- gaseous CoH(iPr-amd)⁺, quintet, cation of: (N,N'-diisopropylacetamidinato)hydridocobalt: B2GP-PLYP-D3(BJ)//ωB97X-D3(BJ) (remark: the triplet is spin-contaminated, so the true gap may differ much; a ground state's spin is unsure) electronic energy of the triplet relative to the quintet 0.09 eV